LaY2B6 (R-3m) was studied in HSEsol, where its computed band gap equals 0.00 eV.
La3Cu2Zn (P4/mmm) was studied in PBEsol, where its volume equals 23.8 Å³/atom.
HfZr3NbN5 (Cm) was studied in HISS, where its density of states within about 0.4 eV of the Fermi level equals 0.261 states/eV per atom.
rhombohedral intermetallic V$_{7}$Fe$_{6}$ (R$\bar{3}$m) was studied in PET-OMat-S (machine-learned potential), where its volume equals 12.2 Å³/atom.
triclinic NaIBr$_{3}$ (P$\bar{1}$) was studied in TM, where its computed smallest direct gap equals 1.949 eV.
Within PBEsol, a W$_{Ni}$ center in hexagonal Ni$_{3}$In (1 of 18 replaced) is found to have a lattice constant a of 5.309 Å, a lattice constant c of 4.208 Å, a mean distance from the doped site to its 12 nearest neighbours of 2.630 Å and a change in volume per atom of 2.251 %.
orthorhombic Cd$_{6}$Se$_{4}$TeS (C222) was studied in Stillinger-Weber (force field), where its volume equals 28.2 Å³/atom.
The (101) surface of Ta4MnSi (P4/mcc) (5.8 Å film) was studied in LDA (remark: doubtful: it includes the strain energy of another functional's geometry), where its surface energy equals 3.11 J/m2.